Simulation summary

CuNi<sub>3</sub>Dy<sub>3</sub> (space group Cmcm) / r2SCAN meta-GGA (remark: 4f levels left out) / theoretical bandgap energy 0.00 eV
Mo<sub>8</sub>Eu<sub>4</sub>RbCs<sub>3</sub>O<sub>32</sub> (space group C2) / HSE06 hybrid DFT / theoretical bandgap energy 3.14 eV
MgAg<sub>3</sub>F<sub>6</sub> (space group P2<sub>1</sub>/c) / r2SCAN meta-GGA / theoretical bandgap energy 0.30 eV
Sc<sub>2</sub>Sr<sub>3</sub>O<sub>6</sub> (space group R-3c) / HSE06 hybrid DFT / theoretical bandgap energy 5.21 eV